compound	space group	case	theory	WGP extinction ratio at 248 nm [dB]	transmission of the wire grid at 248 nm [%]
Sr3NiIrO6	R-3c, #167	-	Meep, on r2SCAN with the gap of HSE06	5.9	80
CaRhBi	Pnma, #62	-	Meep, on r2SCAN+rVV10	27.0	44
Ca4Hg3Bi	I4/mmm, #139	-	Meep, on r2SCAN	16.2	40
Cu11O2(AsO4)6	P-1, #2	gap: HSE06, wavelength: 248, period: 100, width: 30, height: 150	Meep, on r2SCAN+U with the gap of HSE06	9.4	66